Calculated properties

When Mg2CdS3 (magnesium cadmium sulfide) in Cc, No. 9 is calculated with SCAN0, the calculated minimum vertical band gap is 4.558 eV.
We ran r²SCAN on Si6C3Sn2Ge in Fmm2, No. 42 and found that its ΔE_f is 0.38 eV per atom.
When Co3N (cobalt nitride) in P6322, No. 182 (uniaxial strain ∥ [0001]: -0.75%) is calculated with HSE, the calculated bandgap energy is 0.00 eV.
When HfTiGe (hafnium titanium germanide) in Ima2, No. 46 is calculated with optB88-vdW, the average volume per atom is 18.1 Å3/atom.
We ran HSE on NaHf2N3 (sodium hafnium nitride) in P-3m1, No. 164 ((0001) biaxial strain, ε = -0.5%) and found that its average volume per atom is 12.5 Å3/atom.
We ran r²SCAN on Cd4HgZnSe6 (cadmium mercury zinc selenide) in P3m1, No. 156 and found that its electron effective mass m* is 0.07 mₑ.
We ran PET-OMat-S (machine-learned potential) on SiGe4C in P3m1, No. 156 (at p = 3 GPa) (remark: without LO-TO splitting) and found that its highest-frequency Γ mode without LO–TO splitting is 627 cm^-1.
When SrTe (strontium telluride) in P63/mmc, No. 194 (uniaxial strain ∥ [11-20]: +1.2%) is calculated with r²SCAN, the mean strain normal to the load axis is -0.318 %.
We ran LDA on Ag2CaSnCl6 in R3 (remark: doubtful) and found that its m_h* (harmonic average over directions) is 1.201 mₑ.
When ordered Cd0.75Hg0.25Se0.25Te0.75 in R3m, No. 160 is calculated with r2SCAN0, the calculated minimum vertical band gap is 1.734 eV.
We ran PET-OMat-S (machine-learned potential) on Co2NiGe2 (cobalt nickel germanide) in R3m, No. 160 and found that its average volume per atom is 12.2 Å3/atom.
We ran GFN1-xTB (tight binding) on PbSi5C6 in C222, No. 21 and found that its lowest q = 0 optical phonon frequency ν_opt (minus sign if imaginary) is 143.3 cm^-1.